{"compound": "amorphous phase of In-Ga-Zn-O with 1:1:4 cation stoichiometry", "system": "metal with the most spin at an O vacancy holding one H (charge 0; with one electron trapped on metals)", "method": "HSE06 on r2SCAN geometries", "remark": "not checked against measurements; a learned potential made the glass; this method's Ga and In couplings were 30 to 70% too small in two measured radicals; the isotropic part lacks core polarization; such forms are almost never the stable ones; some sites may ionize in a larger cell; some sites have a separate and much higher structure than the next lower charge's", "A_iso(⁶⁹Ga), maximum over 5 sites where that is Ga [MHz]": 2829, "1σ of the ⁶⁹Ga Fermi-contact hyperfine coupling across 5 sites where that is Ga [MHz]": 592}
{"compound": "amorphous InGaZnO4 of low density (4.75 g/cm³)", "system": "Ga atom (neighbours O at 1.85, 1.86, 1.86 and 1.88 Å; nearest metal Zn at 2.82 Å; 1.75 Å from the defect) at an O vacancy with one H 3.6 Å away (charge 0; as H on metal; the missing O was bonded to 1 In, 2 Ga and 1 Zn; the metals nearest to the vacant site are Ga at 1.8 Å, Zn at 2.7 Å, Ga at 3.0 Å, Ga at 3.4 Å and Ga at 3.7 Å)", "method": "HSE06 on r2SCAN geometries", "remark": "not checked against measurements; a learned potential made the glass; this method's Ga and In couplings were 30 to 70% too small in two measured radicals; the isotropic part lacks core polarization; this form is never the stable one in HSE06", "Fermi contact term of the ⁶⁹Ga nucleus [MHz]": 33.8, "smallest-magnitude principal component of the ⁶⁹Ga HFC tensor [MHz]": 31.5, "intermediate-magnitude principal component of the gallium-69 hyperfine interaction [MHz]": 31.9, "largest-magnitude principal component of the gallium-69 hyperfine interaction [MHz]": 38.2}
{"compound": "amorphous phase of In-Ga-Zn-O with 2:3:1 cation stoichiometry", "system": "Ga atom (neighbours O at 1.81, 1.85 and 1.85 Å; nearest metal In at 2.97 Å; 1.63 Å from the defect) at an O vacancy with one H 2.3 Å away (charge 0; as H on metal; the missing O was bonded to 2 In and 1 Ga; the metals nearest to the vacant site are Ga at 1.6 Å, In at 1.9 Å, In at 3.3 Å, In at 3.4 Å and Ga at 3.6 Å)", "method": "LAK on r2SCAN geometries", "remark": "not checked against measurements; a learned potential made the glass; the isotropic part lacks core polarization; this form is never the stable one in HSE06", "Fermi contact term of the ⁶⁹Ga nucleus [MHz]": 963, "smallest-magnitude principal component of the ⁶⁹Ga HFC tensor [MHz]": 901, "intermediate-magnitude principal component of the gallium-69 hyperfine interaction [MHz]": 907, "largest-magnitude principal component of the gallium-69 hyperfine interaction [MHz]": 1082}
{"compound": "amorphous phase of In-Ga-Zn-O with 1:2:1 cation stoichiometry", "system": "Ga atom (neighbours O at 1.84, 1.90 and 1.96 Å; nearest metal Zn at 3.18 Å; 1.79 Å from the defect) with the most spin in its sphere at an O vacancy holding one H (charge 0; as H on metal; the missing O was bonded to 1 In, 1 Ga and 1 Zn; nearest metals Ga at 1.8 Å, Zn at 2.2 Å, In at 2.5 Å, Zn at 3.2 Å and Ga at 3.2 Å)", "method": "DFT (r2SCAN)", "remark": "not checked against measurements; a learned potential made the glass; this method's Ga and In couplings were 30 to 70% too small in two measured radicals; the isotropic part lacks core polarization; this form is never the stable one in HSE06", "Fermi contact term of the ⁶⁹Ga nucleus [MHz]": 2864, "smallest-magnitude principal component of the ⁶⁹Ga HFC tensor [MHz]": 2804, "intermediate-magnitude principal component of the gallium-69 hyperfine interaction [MHz]": 2804, "largest-magnitude principal component of the gallium-69 hyperfine interaction [MHz]": 2986}